Cr₂MoO₇ [Cm] by r2SCAN meta-GGA => density 4.37 g/cc, ΔE vs. competing phases 121 meV atom⁻¹, cohesion energy 5.27 eV atom⁻¹, total density of states (TDOS) at E_F 0.18 per eV per atom
Cu₂HfO₄ [I4₁/a] by r2SCAN meta-GGA => density 8.72 g/cc, ΔE vs. competing phases 49 meV atom⁻¹, cohesion energy 5.67 eV atom⁻¹
Ba₂Sr₃O₅ [P-3m1] by r2SCAN meta-GGA => density 5.55 g/cc, ΔE vs. competing phases 13 meV atom⁻¹, cohesion energy 5.24 eV atom⁻¹
Ra2Ag3Au6 [R-3c], no spin by r2SCAN meta-GGA => density 12.41 g/cc, cohesion energy 3.35 eV atom⁻¹, total density of states (TDOS) at E_F 0.272 per eV per atom
La5YGe4 [R-3] by r2SCAN meta-GGA => density 5.98 g/cc, ΔE vs. competing phases 44 meV atom⁻¹, cohesion energy 4.81 eV atom⁻¹, total density of states (TDOS) at E_F 0.40 per eV per atom
MgFeHfVO₆ [R3] by r2SCAN+U => density 6.26 g/cc
Y₂Mg₄C₃Se [P6₃/mmc] by r2SCAN meta-GGA => density 4.03 g/cc, ΔE vs. competing phases 90 meV atom⁻¹, cohesion energy 4.53 eV atom⁻¹
VAs2O5 [Cmc21] by r2SCAN+U => density 3.98 g/cc, ΔE vs. competing phases 27 meV atom⁻¹
W₂RuSi₃ [P2₁2₁2₁] by r2SCAN meta-GGA => density 10.98 g/cc, ΔE vs. competing phases 98 meV atom⁻¹, cohesion energy 6.32 eV atom⁻¹, total density of states (TDOS) at E_F 0.43 per eV per atom
V₃MoO₆ [R3] by r2SCAN+U => density 5.40 g/cc, ΔE vs. competing phases 14 meV atom⁻¹
LaLuGa₂O₆ [Ibca] by r2SCAN meta-GGA => density 7.13 g/cc, cohesion energy 6.06 eV atom⁻¹
Cu₃VO₅ [P2/m] by r2SCAN+U => density 5.70 g/cc, ΔE vs. competing phases 23 meV atom⁻¹, total density of states (TDOS) at E_F 0.02 per eV per atom
AlSi3N5 [R3m] by r2SCAN meta-GGA => density 3.42 g/cc, ΔE vs. competing phases 173 meV atom⁻¹, cohesion energy 5.80 eV atom⁻¹
Mn₂TiWO₆ [P1] by r2SCAN+U => density 6.40 g/cc, ΔE vs. competing phases 72 meV atom⁻¹
LiCuNi₃O₈ [R-3m] by r2SCAN+U => density 4.69 g/cc, ΔE vs. competing phases 80 meV atom⁻¹
Li₂MgHfO₄ [I-4m2] by r2SCAN meta-GGA => density 5.95 g/cc, ΔE vs. competing phases 13 meV atom⁻¹, cohesion energy 5.81 eV atom⁻¹
TaVI6 [P42/m] by r2SCAN+U+rVV10 => density 5.56 g/cc
Nb₅N₄ [P1] by r2SCAN meta-GGA => density 8.21 g/cc, ΔE vs. competing phases 72 meV atom⁻¹, cohesion energy 6.87 eV atom⁻¹, total density of states (TDOS) at E_F 0.31 per eV per atom
Li7CdMn6Se7Br7 [P3] by r2SCAN+U+rVV10 => density 3.71 g/cc, ΔE vs. competing phases 66 meV atom⁻¹
Sn3(PO4)P [P3] by r2SCAN+rVV10 => density 4.32 g/cc, ΔE vs. competing phases 234 meV atom⁻¹, cohesion energy 4.46 eV atom⁻¹
Na₅LiB₆O₁₂ [C2] by r2SCAN meta-GGA => density 3.17 g/cc, ΔE vs. competing phases 78 meV atom⁻¹
CuNiRu₂O₆ [R3] by r2SCAN+U => density 6.85 g/cc, ΔE vs. competing phases 113 meV atom⁻¹, total density of states (TDOS) at E_F 0.37 per eV per atom
FeCo10B3 [Fm-3m] by r2SCAN meta-GGA => density 8.13 g/cc, ΔE vs. competing phases 71 meV atom⁻¹, cohesion energy 5.12 eV atom⁻¹, total density of states (TDOS) at E_F 0.95 per eV per atom
MgTcB₄ [Cmmm] by r2SCAN meta-GGA => density 4.81 g/cc, ΔE vs. competing phases 75 meV atom⁻¹, cohesion energy 5.71 eV atom⁻¹, total density of states (TDOS) at E_F 0.24 per eV per atom
Ba₄HfIr₂O₁₂ [R-3m] by r2SCAN meta-GGA => density 8.07 g/cc, ΔE vs. competing phases -12 meV atom⁻¹, cohesion energy 5.69 eV atom⁻¹
CoPN₂ [Fdd2] by r2SCAN meta-GGA => density 5.17 g/cc, ΔE vs. competing phases 127 meV atom⁻¹, cohesion energy 4.61 eV atom⁻¹
Th2TcFe [Amm2] by r2SCAN meta-GGA => density 11.11 g/cc, ΔE vs. competing phases 174 meV atom⁻¹, cohesion energy 5.67 eV atom⁻¹, total density of states (TDOS) at E_F 0.79 per eV per atom
ZnGa₂As₂ [Pm] by r2SCAN+rVV10 => density 5.56 g/cc, ΔE vs. competing phases 82 meV atom⁻¹, cohesion energy 3.04 eV atom⁻¹, total density of states (TDOS) at E_F 0.09 per eV per atom
Mo₇Se₂₀ [P3] by r2SCAN+rVV10 => density 5.45 g/cc, cohesion energy 4.10 eV atom⁻¹
TiSiOF₆ [P-1] by r2SCAN+rVV10 => density 2.90 g/cc, ΔE vs. competing phases 16 meV atom⁻¹, cohesion energy 5.47 eV atom⁻¹
Cr₂ZrSe₅ [C2/m] by r2SCAN+rVV10 => density 5.64 g/cc, cohesion energy 4.45 eV atom⁻¹
Ni₃Pt₂O₇ [P-1] by r2SCAN meta-GGA => density 8.52 g/cc, ΔE vs. competing phases 159 meV atom⁻¹, cohesion energy 4.53 eV atom⁻¹